Crystal, System, Method, Remark, Absolute electrostatic potential energy difference between the vacuum regions on either side of the slab [eV]
"free-standing HfO2 slab (parent phase: polar orthorhombic Pca21, orientation: (100), cation layers: 2)", "bulk P along [001], H2O surface density of 2 per 25 Å² on each of the two faces", r2SCAN on r2SCAN+rVV10 geometries, not checked against measurements; sensitive to the arrangement of H, 0.00
free-standing (010) slab of nonpolar orthorhombic (Pbcn) Hf0.5Zr0.5O2 with 6 cation layers, "orientation given in the axes of a 4.9 × 5.7 × 5.2 Å cell, Hf planes alternating with Zr planes, 2 H2O per surface, in-plane cell area 26 Å²", LDA on r2SCAN+rVV10 geometries, not checked against measurements; it may have no barrier to the lower form; sensitive to the arrangement of H; only metastable, 0.53
"substrate-free ZrO2 film 6 cation layers thick, cut parallel to the (001) plane of the tetragonal P42/nmc crystal", "orientation given for a 3.6 × 3.6 × 5.2 Å bulk cell, each surface with 1 NH in place of 1 O per 26 Å²", LDA on r2SCAN+rVV10 geometries, not checked against measurements; sensitive to the arrangement of H, 0.00
freestanding ZnO thin film with (10-10) orientation and 6 cation layers derived from the wurtzite structure (P63mc), "2×1 slab, coverage of 3 H2O per 34 Å² on each face", r2SCAN on r2SCAN+rVV10 geometries, not checked against measurements; some molecules are loosely bound and turn easily; sensitive to the arrangement of H, 0.01
freestanding rutile-type SnO2 (P42/mnm) nanosheet with (101) faces and a thickness of 6 cation layers, HF coverage of 1 per 27 Å² on each side, r2SCAN on r2SCAN+rVV10 geometries, not checked against measurements; sensitive to the arrangement of H, 0.00
a free-standing (100) film of 6 cation layers cut from brookite (Pbca) TiO2, "indexed on a 9.2 × 5.4 × 5.1 Å cell, with 1 NH3 taken up on each face per 28 Å² cell", PBEsol on r2SCAN+rVV10 geometries, not checked against measurements; sensitive to the arrangement of H, 0.00
"free-standing α-Al2O3(11-20) thin film (corundum, R-3c, 6 cation layers)", "indexed with a = 4.8 Å, b = 4.8 Å, c = 13.0 Å, coverage of 2 HCl per 36 Å² on each surface", PBEsol on r2SCAN+rVV10 geometries, not checked against measurements; sensitive to the arrangement of H, 0.01